DFT results

Formula & Space group & System & Theory & Result \\
\hline
Ag$_{6}$Ba$_{5}$C$_{32}$ & No. 10 & - & r2SCAN & net moment 0.00 μB/atom \\
orthorhombic NdNiO$_{3}$ & - & (121) surface & r2SCAN & surface energy 1.37 J/m2 \\